Simulation summary

r²SCAN gives W_Ga with added F near the a-HfO2/a-InGaZnO4 interface (z = 6.1 Å into amorphous InGaZnO4, with z = 0 at interface 1) (remark: one site in one model; includes a wider rearrangement of the stack; an unsure charge correction; not checked against measurements) a binding energy versus interstitial F 5.0 Å into amorphous InGaZnO4, positive if bound, p-type limit with EF at the a-InGaZnO4 VBM of -0.03 eV, a binding energy (positive if bound) relative to interstitial F 5.0 Å into the amorphous InGaZnO4, Fermi level at mid-gap of amorphous InGaZnO4 of -0.03 eV and a binding energy of F relative to interstitial F at 5.0 Å into the amorphous InGaZnO4, positive for bound, EF at the a-InGaZnO4 CBM of -0.03 eV.